First-principles data

Crystal & Space group & System & Theory & Remark & Result \\
\hline
Ba4CaAl5Sn & P-6m2 & Zn substituting for Sn, 1 in 4 & r2SCAN+rVV10 & - & density of states within about 0.4 eV of the Fermi level 0.382 states/eV per atom \\
Ta3Nb13 & Amm2 & neutral Nb-on-Ta antisite (next to 6 Nb and 2 Ta), 32-atom cell & r2SCAN & - & mean outward shift of the defect site's first shell of neighbours -0.010 Å; largest shift of a host atom 0.026 Å \\
ZnMn2O6 & P-31m & (10-10) face, film 12.4 angstroms in thickness & PBEsol & - & magnetic moment 0.44 μB per atom \\
GaNi2Y2 & Immm & (010) face, film 13.2 angstroms in thickness & PBEsol & - & density of states within about 0.2 eV of the Fermi level 0.819 states/eV per atom \\
ordered SnS1.5Se0.5 & C2/m & 2D form, layer count 1 & PET-MAD-S 1.6+D3(BJ) (machine-learned potential) & - & cleavage energy 0.29 J/m² \\
Rh2Cu & P-3m1 & Co substituting for Cu, 1 in 9 & r2SCAN & - & substitution energy 0.27 eV \\
Ba2SiSe4 & Ama2 & neutral Ba vacancy (8-fold site), 28-atom cell & r2SCAN+rVV10 & doubtful: the moment doesn't fit the electron count, so bands are partly filled on this k-mesh & net spin moment of the cell 1.5 μB; largest spin moment on one atom 0.359 μB \\
SnIn2Rh2 & P-3m1 & - & PET-OMAD-S (machine-learned potential) & - & lowest optical phonon at the zone centre (negative if imaginary) 109.2 cm⁻¹ \\
CuNiPd6 & C2/m & Vac_Pd^0 defect (next to 3 Cu, 1 Ni and 8 Pd), 32-atom supercell & PBEsol & doubtful & net spin moment of the cell 8.627 μB \\
W5Nb4 & I4/mmm & (100) face, film 14.4 angstroms in thickness & PBEsol & - & work function 4.07 eV \\
NiFe2As & I-4 & (110) face, film 12.9 angstroms in thickness & HSE06 & - & magnetic moment 1.53 μB per atom \\
B19 PdTi & Pmma & (100) face, film 6.8 angstroms in thickness & HSE06 & - & work function 4.04 eV \\